Relaxed structures from a DFT study of an O vacancy in amorphous In-Ga-Zn oxide (In:Ga:Zn = 2:1:2)

They can include metastable forms and reference structures, such as a clean host or a free molecule. Learned potentials proposed many of the starting structures, and made any amorphous part.

A periodic cell (Ga14In28O90Zn28, charge +2), relaxed in r2SCAN:
160
Lattice="12.7405 0 0 0 12.7405 0 0 0 12.7405" pbc="T T T"
Ga 3.162 1.581 0.02
O 5.976 7.223 0.098
Ga 7.964 11.686 0.215
O 2.187 0.151 0.596
O 1.094 9.358 0.573
O 11.887 11.994 0.716
O 0.028 3.351 0.767
In 1.623 4.755 0.83
In 10.908 5.364 0.774
Zn 4.192 7.595 0.907
Ga 8.203 2.56 1.137
O 0.125 6.348 1.05
O 9.676 7.232 1.072
O 3.135 3.036 1.188
O 7.73 0.502 1.298
O 10.004 1.926 1.34
In 7.646 6.451 1.266
O 9.278 10.896 1.345
In 4.877 4.348 1.364
O 3.339 5.909 1.356
O 8.845 4.49 1.53
In 5.742 0.576 1.839
O 6.39 2.73 1.909
In 0.022 10.564 1.982
In 9.951 0.064 2.224
O 7.473 8.433 2.192
In 9.466 8.981 2.265
O 6.366 5.435 2.507
O 11.617 8.89 2.538
Zn 2.33 12.644 2.492
O 11.256 4.75 2.803
Zn 0.011 7.106 2.796
O 4.291 8.076 2.829
In 12.621 3.139 2.868
O 4.05 0.753 3.041
O 1.623 4.408 3.11
O 1.782 10.882 3.211
Ga 9.545 4.309 3.272
Zn 2.755 9.148 3.286
O 5.735 11.212 3.272
O 1.219 1.402 3.391
In 2.947 2.66 3.434
In 5.985 9.144 3.401
O 11.416 11.707 3.409
Ga 6.537 3.852 3.514
O 4.47 4.078 3.536
In 3.169 6.016 3.486
O 1.696 7.536 3.746
O 8.302 3.044 3.777
O 8.891 12.698 4.045
Zn 12.349 0.449 4.244
O 11.36 2.128 4.192
O 9.462 9.262 4.421
O 12.033 7.075 4.613
Zn 11.402 8.996 4.554
O 9.377 5.542 4.697
Zn 9.892 11.226 4.687
In 5.036 12.352 4.848
O 6.124 1.45 4.915
O 6.465 8.144 5.24
In 8.233 1.439 5.27
O 6.48 4.324 5.332
O 3.288 9.433 5.267
In 1.831 10.982 5.435
O 3.693 6.269 5.538
Ga 10.922 6.036 5.585
Zn 0.824 7.792 5.574
O 0.085 9.696 5.642
O 2.931 2.927 5.707
O 3.128 12.643 5.743
O 0.346 12.534 5.901
Zn 11.194 2.817 5.957
Zn 8.32 4.526 6.036
In 8.501 8.088 5.978
In 5.072 2.766 6.146
In 5.782 6.189 6.215
O 11.732 4.666 6.443
Ga 3.362 7.972 6.351
In 1.633 1.407 6.499
O 9.297 2.878 6.49
O 5.353 11.219 6.643
O 10.195 11.226 6.566
Zn 2.927 4.754 6.708
O 10.373 7.453 6.683
Zn 5.934 9.45 6.77
O 7.77 6.248 6.961
O 7.821 0.212 7.079
O 1.787 7.654 7.249
In 12.151 11.069 7.209
O 12.569 2.323 7.306
O 4.801 4.538 7.343
O 7.829 9.591 7.332
O 4.863 7.885 7.466
Ga 8.606 11.308 7.463
O 4.905 1.227 7.643
O 1.874 10.929 7.691
In 3.831 12.008 7.814
Ga 12.731 4.252 7.964
O 7.044 2.888 8.082
O 1.759 4.692 8.156
Ga 6.624 1.049 8.254
O 2.161 0.936 8.432
Zn 8.989 2.946 8.458
In 11.148 7.709 8.585
Zn 1.62 9.156 8.554
O 12.307 9.402 8.605
Ga 5.812 4.085 8.825
O 12.295 6.034 8.95
Zn 8.231 6.176 8.895
O 12.158 12.132 9.037
In 11.808 1.435 9.261
O 8.811 11.157 9.271
O 9.728 1.405 9.361
Ga 4.533 7.925 9.376
Zn 1.489 12.15 9.356
O 6.523 5.574 9.529
O 9.255 7.756 9.481
Zn 3.596 1.584 9.579
O 12.283 3.483 9.637
O 9.291 4.562 9.552
O 3.29 9.28 9.563
Zn 7.949 9.38 9.589
In 1.644 6.242 9.678
O 3.749 6.328 9.924
O 4.022 12.361 9.881
O 6.93 0.543 10.006
O 4.829 3.062 9.966
O 6.135 8.586 10.002
Ga 8.742 0.053 10.137
Zn 11.213 4.997 10.339
Zn 12.128 10.46 10.26
O 1.15 8.025 10.69
Zn 3.622 4.415 10.934
O 1.117 11.187 10.963
Zn 0.848 3.042 11.113
Zn 5.431 12.417 11.133
O 2.598 2.236 11.163
O 12.417 1.382 11.343
Zn 6.16 6.04 11.33
Ga 8.761 4.273 11.361
O 1.738 4.853 11.396
In 2.416 9.619 11.535
Zn 5.932 2.625 11.599
O 11.191 6.552 11.603
O 11.158 9.394 11.587
In 9.469 7.783 11.655
O 8.187 9.405 11.709
O 9.27 12.344 11.817
O 8.173 5.958 11.864
O 7.798 2.865 12.038
O 10.494 3.967 11.965
In 6.114 9.204 12.038
O 5.213 4.457 12.103
Zn 0.583 12.646 12.276
In 12.636 7.936 12.355
Zn 10.561 11.002 12.43
O 6.255 11.293 12.491
O 4.994 1.13 12.572
Zn 11.259 2.256 12.639
O 4.089 9.192 12.595

A periodic cell (Ga14In28O90Zn28, charge +2), relaxed in HSE06:
160
Lattice="12.7405 0 0 0 12.7405 0 0 0 12.7405" pbc="T T T"
Ga 3.157 1.593 0.016
O 5.993 7.241 0.094
Ga 7.931 11.693 0.227
O 2.189 0.167 0.59
O 1.07 9.345 0.577
O 11.891 11.955 0.701
O 0.084 3.308 0.773
In 1.617 4.767 0.834
In 10.877 5.4 0.782
Zn 4.21 7.599 0.915
O 0.108 6.343 1.05
Ga 8.21 2.589 1.132
O 9.662 7.25 1.075
O 3.15 3.041 1.189
O 7.692 0.491 1.309
O 9.979 1.899 1.338
In 7.642 6.469 1.272
In 4.866 4.364 1.364
O 3.332 5.911 1.362
O 9.245 10.891 1.354
O 8.839 4.493 1.546
In 5.727 0.671 1.826
O 6.405 2.757 1.901
In 0.012 10.559 1.982
In 9.908 0.055 2.233
O 7.489 8.396 2.26
In 9.456 8.986 2.285
O 6.36 5.44 2.484
O 11.6 8.903 2.549
Zn 2.341 12.648 2.483
O 11.258 4.724 2.765
Zn 0.009 7.12 2.793
O 4.293 8.069 2.835
In 12.647 3.148 2.865
O 4.067 0.757 3.031
O 1.636 4.412 3.107
O 1.767 10.888 3.201
Ga 9.561 4.289 3.274
Zn 2.758 9.152 3.285
O 5.72 11.146 3.334
O 1.24 1.416 3.383
In 2.954 2.666 3.427
In 5.985 9.112 3.431
O 11.399 11.737 3.393
Ga 6.539 3.878 3.507
O 4.473 4.075 3.523
In 3.167 6.021 3.483
O 1.699 7.533 3.73
O 8.292 3.057 3.792
O 8.89 12.716 4.06
Zn 12.358 0.464 4.229
O 11.401 2.163 4.2
O 9.461 9.272 4.437
O 12.035 7.072 4.618
Zn 11.394 8.984 4.567
O 9.412 5.511 4.699
Zn 9.896 11.244 4.696
O 6.117 1.436 4.929
In 5.05 12.332 4.854
In 8.216 1.444 5.276
O 6.468 4.33 5.324
O 6.471 8.129 5.265
O 3.262 9.428 5.26
In 1.835 10.993 5.426
O 3.707 6.265 5.526
Zn 0.831 7.822 5.548
Ga 10.933 6.035 5.598
O 0.081 9.722 5.633
O 2.934 2.921 5.706
O 3.137 12.643 5.723
O 0.359 12.546 5.888
Zn 11.2 2.823 5.973
Zn 8.317 4.516 6.013
In 8.501 8.096 5.991
In 5.064 2.763 6.133
In 5.789 6.188 6.221
Ga 3.37 7.964 6.332
In 1.637 1.405 6.498
O 9.293 2.865 6.489
O 11.729 4.672 6.473
O 10.209 11.245 6.574
Zn 2.937 4.75 6.723
O 10.37 7.453 6.682
O 5.335 11.213 6.654
Zn 5.941 9.453 6.795
O 7.775 6.243 6.952
O 7.821 0.209 7.077
O 1.792 7.661 7.215
In 12.162 11.087 7.203
O 12.583 2.324 7.321
O 4.815 4.53 7.333
O 7.842 9.601 7.325
O 4.853 7.88 7.46
Ga 8.62 11.316 7.467
O 4.918 1.243 7.63
O 1.887 10.941 7.671
In 3.832 12.041 7.794
Ga 12.737 4.248 7.979
O 7.056 2.887 8.095
Ga 6.629 1.053 8.247
O 1.751 4.721 8.159
O 2.183 0.927 8.411
Zn 8.997 2.929 8.465
Zn 1.625 9.162 8.502
In 11.154 7.71 8.575
O 12.306 9.402 8.586
Ga 5.819 4.081 8.819
Zn 8.239 6.158 8.889
O 12.29 6.044 8.969
O 12.184 12.141 9.024
In 11.813 1.432 9.277
O 8.809 11.159 9.27
Zn 1.508 12.135 9.344
O 9.742 1.387 9.367
Ga 4.509 7.92 9.366
O 6.531 5.562 9.534
O 9.272 7.741 9.472
Zn 3.596 1.588 9.581
O 12.286 3.479 9.646
O 9.298 4.548 9.568
O 3.251 9.248 9.569
Zn 7.958 9.372 9.589
In 1.633 6.236 9.707
O 3.734 6.323 9.916
O 4.028 12.367 9.855
O 6.936 0.543 9.992
O 4.834 3.071 9.962
O 6.109 8.599 9.973
Ga 8.738 0.047 10.142
Zn 11.214 4.997 10.348
Zn 12.15 10.44 10.251
O 1.132 7.996 10.721
Zn 3.623 4.423 10.929
O 1.129 11.171 10.956
Zn 0.845 3.037 11.14
Zn 5.432 12.42 11.114
O 2.602 2.247 11.16
O 12.412 1.375 11.348
Zn 6.177 6.027 11.342
Ga 8.775 4.276 11.371
O 1.738 4.854 11.413
In 2.391 9.584 11.534
Zn 5.93 2.642 11.599
O 11.173 6.557 11.622
In 9.464 7.778 11.647
O 11.152 9.395 11.58
O 8.168 9.361 11.688
O 9.236 12.325 11.824
O 8.181 5.952 11.88
O 7.801 2.879 12.041
O 10.503 3.98 11.998
In 6.092 9.199 11.995
O 5.206 4.465 12.112
Zn 0.584 12.627 12.275
In 12.613 7.936 12.363
Zn 10.532 10.991 12.439
O 6.255 11.268 12.442
O 4.99 1.143 12.563
O 4.075 9.167 12.562
Zn 11.271 2.267 12.665

A periodic cell (Ga14In28O91Zn28), relaxed in r2SCAN:
161
Lattice="12.7405 0 0 0 12.7405 0 0 0 12.7405" pbc="T T T"
O 5.986 7.271 0.134
Ga 7.968 11.78 0.213
O 2.154 0.229 0.585
O 1.096 9.351 0.567
O 0.025 3.396 0.748
O 11.867 11.982 0.722
In 1.627 4.803 0.812
In 10.881 5.366 0.779
O 0.105 6.367 1.044
Zn 4.221 7.686 0.959
O 3.1 3.108 1.148
O 9.667 7.257 1.093
Ga 8.176 2.55 1.166
O 7.736 0.585 1.262
O 10.029 1.946 1.329
In 4.855 4.405 1.346
O 3.323 5.994 1.343
In 7.641 6.516 1.312
O 9.27 10.939 1.333
O 8.85 4.489 1.533
In 5.669 0.54 1.712
O 6.309 2.738 1.883
In 0.032 10.555 1.99
In 10.006 0.086 2.205
O 7.441 8.55 2.18
In 9.45 9.023 2.271
O 6.388 5.425 2.482
Zn 2.332 12.713 2.481
O 11.609 8.901 2.563
O 5.543 11.423 2.704
O 11.24 4.753 2.808
Zn 0.008 7.132 2.788
In 12.63 3.171 2.858
O 4.346 8.163 2.862
O 3.986 0.893 3.042
O 1.609 4.451 3.116
O 1.807 10.924 3.191
Ga 9.536 4.239 3.275
Zn 2.793 9.189 3.282
O 1.213 1.457 3.404
O 11.462 11.721 3.405
In 2.962 2.732 3.471
Ga 6.525 3.826 3.475
O 4.428 4.2 3.49
In 3.187 6.081 3.479
In 6.03 9.301 3.521
O 8.285 2.937 3.671
O 1.696 7.584 3.701
O 8.921 12.652 3.995
Zn 12.372 0.477 4.231
O 11.35 2.137 4.162
O 9.466 9.241 4.422
O 12.071 7.035 4.625
Zn 11.382 8.937 4.609
In 5.058 12.295 4.581
O 9.365 5.407 4.742
Zn 9.919 11.194 4.653
O 6.127 1.353 4.972
O 6.573 7.764 5.043
In 8.219 1.35 5.246
O 5.993 10.539 5.192
O 6.477 4.236 5.277
O 3.191 9.383 5.308
In 1.844 10.973 5.415
Ga 10.918 5.985 5.549
O 3.656 6.276 5.551
Zn 0.883 7.813 5.556
O 0.096 9.689 5.631
O 3.026 2.861 5.736
O 3.31 12.448 5.833
In 8.437 7.966 5.925
O 0.428 12.557 5.866
Zn 11.181 2.766 5.957
Zn 8.27 4.399 6.138
In 5.804 6.133 6.12
In 5.263 2.673 6.344
O 11.72 4.623 6.426
Ga 3.394 7.955 6.409
In 1.696 1.401 6.499
O 9.3 2.736 6.466
O 10.303 11.204 6.52
O 10.359 7.428 6.615
Zn 2.958 4.696 6.679
Zn 5.975 9.675 6.888
O 7.869 0.022 7.022
O 7.778 6.134 6.997
In 12.234 11.086 7.223
O 12.582 2.296 7.295
O 4.795 4.58 7.325
O 1.789 7.648 7.295
O 7.924 9.46 7.345
O 4.923 7.992 7.449
Ga 8.727 11.155 7.419
O 1.763 10.928 7.734
O 4.891 1.139 7.769
O 6.992 3.072 7.835
Ga 12.723 4.231 7.936
O 5.624 11.202 8.05
In 3.694 11.903 7.971
O 1.746 4.683 8.109
Ga 6.411 0.169 8.165
O 2.143 0.948 8.441
Zn 8.791 2.79 8.447
In 11.105 7.702 8.52
Zn 1.576 9.145 8.6
O 12.252 9.398 8.603
Ga 5.844 4.138 8.8
O 12.265 6.035 8.918
Zn 8.238 6.115 8.892
O 12.143 12.156 9.052
In 11.765 1.457 9.249
O 8.899 11.079 9.244
Ga 4.545 7.988 9.346
O 9.695 1.369 9.351
O 9.246 4.474 9.548
O 9.259 7.701 9.484
O 3.291 9.349 9.543
Zn 1.459 12.258 9.496
Zn 3.632 1.63 9.551
O 12.262 3.494 9.616
O 6.524 5.599 9.579
In 1.625 6.273 9.592
Zn 7.923 9.33 9.562
O 6.915 0.421 9.943
O 4.826 3.137 9.941
O 3.719 6.388 9.851
O 6.144 8.524 10.069
O 3.779 12.414 10.07
Ga 8.726 12.723 10.087
Zn 12.075 10.464 10.245
Zn 11.161 4.997 10.304
O 1.149 8.064 10.642
Zn 3.616 4.505 10.883
O 1.044 11.182 11.007
O 2.578 2.316 11.116
Zn 0.832 3.103 11.09
Zn 5.369 12.427 11.094
O 12.412 1.409 11.329
Zn 6.171 6.121 11.349
Ga 8.731 4.271 11.364
O 1.718 4.926 11.362
In 2.419 9.659 11.525
Zn 5.896 2.705 11.588
O 11.191 6.542 11.602
O 11.154 9.381 11.595
In 9.468 7.769 11.651
O 8.207 9.393 11.685
O 9.286 12.344 11.779
O 8.178 5.964 11.894
O 10.477 3.979 11.953
O 7.761 2.88 12.053
O 5.181 4.534 12.087
In 6.143 9.25 12.075
In 12.647 7.931 12.321
Zn 0.543 12.673 12.298
Zn 10.533 10.983 12.426
O 6.293 11.345 12.412
O 4.95 1.19 12.511
Zn 11.257 2.287 12.624
O 4.096 9.234 12.571
Ga 3.122 1.655 12.717
